## orthorhombic YZrZn (Cmcm)
r²SCAN-L results
electronic DOS in a window of about ±0.4 eV centered on the Fermi energy: 0.842 states/eV per atom

## Ti2NAs (P63/mmc), neutral As vacancy, 32-atom cell
r²SCAN+SOC results
electronic DOS in a window of about ±0.4 eV centered on the Fermi energy: 0.426 states/eV per atom

## cubic cadmium oxide (Fm-3m), Ni_Cd center, 1-in-16 replacement
r²SCAN+rVV10 results
remark: doubtful: the average over energy may be far from the value at the Fermi level itself, and can even change the other way
electronic DOS in a window of about ±0.4 eV centered on the Fermi energy: 0.203 states/eV per atom

## Cu3Au-type PtNi3, Au_Pt center, 1-in-8 replacement
r²SCAN+rVV10 results
remark: doubtful: the cells may be in different spin or electronic states, so their differences needn't come from the stated change
electronic DOS in a window of about ±0.4 eV centered on the Fermi energy: 1.073 states/eV per atom
spin polarisation near the Fermi level: -70.48 %
net spin magnetisation per cell: 22.27 μB
largest single-site spin moment (m_max): 0.878 μB

## tetragonal TiAu2 (I4/mmm), Sn_Ti center, doped with 20% tin
WC results
electronic DOS in a window of about ±0.4 eV centered on the Fermi energy: 0.764 states/eV per atom
net spin magnetisation per cell: 0.000 μB
largest single-site spin moment (m_max): 0.000 μB

## cubic Mo4GaS8 (F-43m)
r²SCAN results
electronic DOS in a window of about ±0.4 eV centered on the Fermi energy: 0.439 states/eV per atom
spin polarisation near the Fermi level: -29.15 %
largest single-site spin moment (m_max): 0.191 μB

## orthorhombic CuMn2Ge2 (Pmma), neutral Cu_i center, 30-atom supercell
BEEF-vdW results
electronic DOS in a window of about ±0.4 eV centered on the Fermi energy: 0.549 states/eV per atom
spin polarisation near the Fermi level: 0.00 %
net spin magnetisation per cell: 25.56 μB
largest single-site spin moment (m_max): 2.626 μB

## tetragonal Y2PdAg (P4/mmm), neutral C_i center, 32-atom supercell
N12 results
electronic DOS in a window of about ±0.4 eV centered on the Fermi energy: 0.709 states/eV per atom

## orthorhombic Pd5Al3 (Pbam), Cd_Pd center (next to 6 Al and 7 Pd), doped with 10% cadmium
r²SCAN-L results
electronic DOS in a window of about ±0.4 eV centered on the Fermi energy: 0.353 states/eV per atom

## tetragonal Fe4Al3B2 (P4/mmm), Sn_Al center (next to 2 Al, 4 B and 8 Fe), 1-in-12 replacement
r²SCAN+rVV10 results
electronic DOS in a window of about ±0.4 eV centered on the Fermi energy: 0.424 states/eV per atom

## hexagonal TiNiC (P-62m), neutral Ti_Ni center, 27-atom supercell
r²SCAN results
remark: doubtful: the average over energy may be far from the value at the Fermi level itself, and can even change the other way
electronic DOS in a window of about ±0.4 eV centered on the Fermi energy: 0.466 states/eV per atom

## Ca2RhAl3 (R-3m), neutral Ca-on-Al antisite, 24-atom cell
AM05 results
electronic DOS in a window of about ±0.4 eV centered on the Fermi energy: 0.534 states/eV per atom

## WNi2 (Immm), neutral W vacancy, 27-atom cell
GAM results
electronic DOS in a window of about ±0.4 eV centered on the Fermi energy: 0.717 states/eV per atom

## tetragonal TiRu4Al3 (I4/mmm), Co_Ru center, 1-in-16 replacement
GGA-PBEsol results
electronic DOS in a window of about ±0.4 eV centered on the Fermi energy: 0.667 states/eV per atom

## monoclinic Sc2HfTaC4 (P2/m)
GGA-PBEsol results
electronic DOS in a window of about ±0.4 eV centered on the Fermi energy: 0.312 states/eV per atom

## tetragonal LaNiSb2 (P4/nmm)
HSE06 results
electronic DOS in a window of about ±0.4 eV centered on the Fermi energy: 0.419 states/eV per atom

## monoclinic Ba4Mo2S7O (C2/m)
GGA-PBEsol results
electronic DOS in a window of about ±0.4 eV centered on the Fermi energy: 0.443 states/eV per atom
Voigt–Reuss–Hill shear modulus: 35.24 GPa
Hill Young's modulus E_H: 91.30 GPa
highest phonon frequency at q = 0 for the cell used in the calculation: 567.1 cm-1
mixing enthalpy with respect to I4/mmm Ba2MoO4 and I4/mmm Ba2MoS4: -9.809 meV/atom
polycrystalline Poisson's ratio ν (Hill average): 0.295

## cubic CaRhCu4 (F-43m), Ni_Cu center, 1-in-16 replacement
GGA-PBEsol results
electronic DOS in a window of about ±0.4 eV centered on the Fermi energy: 0.465 states/eV per atom

## La2Pd3AgP4 (P-4m2), neutral Pd vacancy (4-fold site), 40-atom cell
r²SCAN+SOC results
electronic DOS in a window of about ±0.4 eV centered on the Fermi energy: 0.316 states/eV per atom

## cubic Y4Sb3 (I-43d), In_Sb center, 1-in-12 replacement
r²SCAN results
electronic DOS in a window of about ±0.4 eV centered on the Fermi energy: 0.851 states/eV per atom

## hexagonal BaPdGa (P63/mmc)
HSE06 results
electronic DOS in a window of about ±0.4 eV centered on the Fermi energy: 0.665 states/eV per atom

## La3ScZn4 (P4/mmm), Zr substituting for Sc, 1 in 4
TM results
electronic DOS in a window of about ±0.4 eV centered on the Fermi energy: 0.980 states/eV per atom

## monoclinic ruthenium dioxide (C2/m), N_O center (site 1 of 3), 1-in-24 replacement
HSE06 results
electronic DOS in a window of about ±0.4 eV centered on the Fermi energy: 0.243 states/eV per atom

## tetragonal Ru2Ir3Zn (P4/mmm)
GGA-PBEsol results
electronic DOS in a window of about ±0.4 eV centered on the Fermi energy: 0.776 states/eV per atom